Formula & Symmetry & measured & Method & Remark & E_form [eV atom⁻¹] \\
\hline
orthorhombic BiSbS3 & Immm, #71 & - & DFT-r2SCAN & - & -0.03 \\
orthorhombic Fe2PtNi & Cmmm, #65 & - & DFT-PBEsol & - & -0.11 \\
A15 V3Ge & Pm-3n & formation enthalpy -141.2 kJ/mol, or -0.3659 eV/atom (cubic, 298 K) & DFT-PBE & - & -0.33 \\
CeAsO4 & I41/a & - & MACE-MPA-0 (machine-learned potential) & - & -2.43 \\
Sn2ZrHfO6 & P4/mmm & - & DFT-PBE & - & -2.39 \\
tetragonal Ba3HfNb2O9 & P4/mmm, #123 & - & MACE-MPA-0 (machine-learned potential) & - & -3.11 \\
Hg2STe & R-3m & - & PET-OMat-S (machine-learned potential) & - & 0.05 \\
orthorhombic AlB3N3Sb & Pmm2, #25 & - & MACE-MPA-0 (machine-learned potential) & doubtful: it includes the strain energy of another functional's geometry & -0.12 \\
SrAl2ZrO6 & R32 & - & DFT-r2SCAN & doubtful: it includes the strain energy of another functional's geometry & -3.34 \\
trigonal In3As2Sb & P3m1, #156 & - & DFT-PBEsol & - & -0.13 \\
rhombohedral Tl4As3 & R-3m, #166 & - & PET-OMat-S (machine-learned potential) & - & 0.17 \\
Zr2TiN3 & P2/m & - & r2SCAN+rVV10 & doubtful: it includes the strain energy of another functional's geometry & -2.00 \\